DFT results

## Sn2Sr5, (001)-oriented film, thickness of about 8 Å, with substitution of the outermost Sn by Al
LDA results
density of states within about 0.2 eV of the Fermi energy: 0.906 states/eV per atom

## S5SiY6 (space group C2/m), Se substituting for S (site 2 of 3), doped with 5% selenium
r2SCAN results
cell length a: 6.858 angstrom
unit-cell parameter b: 11.91 angstrom
cell length c: 6.856 angstrom
average distance from the dopant site to its 6 nearest neighbors: 2.871 angstrom
relative variation of the volume per atom: 0.456 %

## AlGa2Ru12 (space group I4/m)
LDA results
remark: doubtful: it includes the strain energy of another functional's geometry
E_form: 0.02 eV atom⁻¹

## Br6CuMn (space group C2/m), Ag substituting for Cu, site fraction 1/4
rVV10 results
remark: doubtful
total spin magnetic moment of the cell: 9.444 μB

## Br2Cl4CsLiTe (space group C2)
BLYP+D3(BJ) results
alloy formation enthalpy from the P312 parent compounds CsLiTeCl6 and CsLiTeBr6: -6.695 meV per atom

## In2SSe (space group P6_3mc), freestanding sheet, 4L
PBEsol+D3(BJ) results
electron affinity χ: 4.74 eV

## AgHS (space group Ama2), (110) surface, 10.8 Å film
r2SCAN results
electron affinity χ: 3.64 eV

## Bi2O6Sr (space group P-31m), Au substituting for Bi, site fraction 1/6
PBEsol results
substitutional energy: 2.98 eV

## Pd2ZnZr3 (space group P4mm), Au substituting for Pd (13-fold site), site fraction 1/8
r2SCAN results
substitutional energy: 0.26 eV

## PbTe (space group P63/mmc)
HSE06 results
calculated bandgap: 0.43 eV
measured: PbTe (phase not stated): band gap 0.3 eV (thermal gap from high-temperature conductivity, approximate, intrinsic conductivity slope)

## wurtz-stannite Cu2MgS4Si, Ni substituting for Mg, site fraction 1/4
PBEsol results
total spin magnetic moment of the cell: 1.972 μB
largest atomic spin magnetic moment: 0.951 μB

## AgTi2 (space group I4/mmm), Y substituting for Ag, site fraction 1/9
r2SCAN+SOC results
substitutional energy: 1.40 eV

## Al5Ga (space group P-6m2), (11-20) slab, d_slab = 4.3 Å
optB88-vdW results
work function Φ: 4.06 eV

## CoRh (space group P3m1)
HSE06 results
density of states within about 0.4 eV of the Fermi energy: 0.465 states/eV per atom
spin polarisation near the Fermi level: -33.96 %
largest atomic spin magnetic moment: 2.424 μB

## Bi2Pd3S2 (space group I2_13), neutral native Pd interstitial, cell size N_atoms = 28
r2SCAN+rVV10 results
density of states within about 0.4 eV of the Fermi energy: 0.268 states/eV per atom

## Ag2Ba4Pt (space group P-1), neutral Ag antisite on the Pt site, cell size N_atoms = 35
HSE06 results
density of states within about 0.4 eV of the Fermi energy: 0.542 states/eV per atom